{"compound": "Ga₄GeC₄", "space_group": "P6₃mc, #186", "method": "DFT-HSE06", "calculated min. direct gap [eV]": 2.36, "bandgap calculated with spin–orbit coupling (SOC) [eV]": 1.51, "D_calc [g cm⁻³]": 6.02, "energy relative to competing phases [meV atom⁻¹]": 493}
{"compound": "BaAg2SnS4", "space_group": "I222", "method": "DFT-r2SCAN", "ε_elec from r2SCAN": 5.96}